Calculated properties

[r2SCAN+rVV10] LaAcN2 [Pmn2_1]: mean atomic volume = 19.9 Å³ per atom
[DFT-r2SCAN] TaPt5Si [P4/mmm]: mean atomic volume = 15.5 Å³ per atom
[DFT-r2SCAN] CaHf4O9 [I-4]: mean atomic volume = 11.8 Å³ per atom
[r2SCANh] CuZn7Al7GeP8S8 [Cm]: mean atomic volume = 19.8 Å³ per atom
[DFT-r2SCAN] Y2Co9Si [Immm]: mean atomic volume = 13.8 Å³ per atom
[DFT-r2SCAN] Cs2La4Y2Ge5Se7 [P1]: mean atomic volume = 31.9 Å³ per atom
[r2SCAN+U] Li2PbW3O12 [P2/c]: mean atomic volume = 11.6 Å³ per atom
[DFT-r2SCAN] ScFe4Co3 [P4/mmm]: mean atomic volume = 12.7 Å³ per atom
[r2SCAN+rVV10] Mo3Ir3Pd [P63/m]: mean atomic volume = 14.6 Å³ per atom
[DFT-r2SCAN] HfV3C [Pnma]: mean atomic volume = 12.8 Å³ per atom
[r2SCAN+rVV10] KAu2Sn2 [I4/mmm]: mean atomic volume = 26.0 Å³ per atom
[r2SCAN+rVV10] Ta4Se9 [P3m1]: mean atomic volume = 25.4 Å³ per atom